Simulation summary

Within r2SCAN meta-GGA, F migration by the interstitial mechanism in Cu (Fm-3m) (at the highest saddle for diffusion in three dimensions, F next to 4 Cu) is found to have a shortest F-Cu distance of 1.92 Å, a distance of F from the nearest ideal Cu site of 1.47 Å and a length of F's hop of 1.55 Å.